DFT results

According to DFT (r2SCAN), HfTi5Ga2O2 (Amm2) (remark: doubtful) has an average of the 2 shortest interatomic distances from the Hf site of 2.206 Å.
At the DFT-PBEsol level, ordered Hf0.5Ti2.5C (Pm) (remark: doubtful) shows an average of the 2 shortest interatomic distances from the Hf site of 2.226 Å.